Simulation summary

HSE06 predicts that L21 Co₂FeSi (-3.6% uniaxial strain along [001], other dimensions held) (remark: without LO-TO splitting) has a highest phonon wavenumber at q = 0 (without LO–TO splitting) of 356 cm⁻¹.